Formula; System; Method; Remark; Result
β-Si3N4(0001) with 6.0 NH2/nm² and 6.0 NH/nm²; "band of the Si-N stretch of NH2 bonded to Si (mixed with the motion of the slab's own bonds; one mode per cell) at the reacting site after the step N-MoF5* + NH3 → N-MoF4(NH2)* + HF (earlier: MoF6 binds at N-H and loses F as HF; one surface proton had also moved), supercell cross-section 1.5 nm²"; rev-vdW-DF2; the product may have lower forms; average length of the stretching bonds 1.737 Å
adsorbate-free Si(100) with tilted dimers in a p(2×2) arrangement; "band of the symmetric N-C stretch of CH3 bonded to N (mixed with the rock of CH3 bonded to N; Si-N stretch of N bonded to two C and Si; one mode per cell) at the reacting site after the step SiMe3(NMe2) → SiMe3* + NMe2*, supercell cross-section 1.2 nm²"; r2SCAN+rVV10; the product may have lower forms; "average length of the stretching bonds 1.451 Å; Cartesian spring constant between the bonded atoms along the internuclear axis 20.6 eV/Å²; contribution of the assigned motion to the band 40 %"
amorphous SiO2 surface with 4.1 OH groups per nm²; "band of the Si-O stretch of O bonded to two Si (mixed with the O-Si stretch of SiH3 bonded to O; one mode per cell) at the reacting site after the step O-H* + SiH3(NiPr2) → O-SiH3* + HNiPr2, supercell cross-section 1.5 nm²"; r2SCAN+rVV10; "one small patch, and a learned potential made the glass; the product may have lower forms"; "average length of the stretching bonds 1.611 Å; Cartesian spring constant between the bonded atoms along the internuclear axis 27.2 eV/Å²; contribution of the assigned motion to the band 43 %"
aminated monoclinic HfO2(001), with 3.8 bridging NH2 and 3.8 bridging OH per nm²; band of the O-H stretch of hydrogen-bonded OH bonded to two Hf (4 modes per cell), 1.1 nm² cell; r2SCAN+rVV10; -; "average length of the stretching bonds 0.997 Å; Cartesian spring constant between the bonded atoms along the internuclear axis 33.3 eV/Å²; d(H···O) 1.70 Å"
Ge(100)-(2×1):H with one H bonded to each Ge of every dimer; "band of the antisymmetric C-H stretch of CH3 bonded to N (the higher in wavenumber of 2 such; 3 modes per cell) at the reacting site after the step Ge-H* + Hf(NMe2)4 → Ge-Hf(NMe2)3* + HNMe2, supercell cross-section 1.3 nm²"; rev-vdW-DF2; the product may have lower forms; average length of the stretching bonds 1.101 Å
α-Al2O3(0001) surface without adsorbates; band of the antisymmetric C-H stretch of CH3 bonded to N (one mode per cell) at the reacting site after the step SiMe3(NMe2) → SiMe3* + NMe2*, supercell cross-section 1.4 nm²; rev-vdW-DF2; the product may have lower forms; average length of the stretching bonds 1.104 Å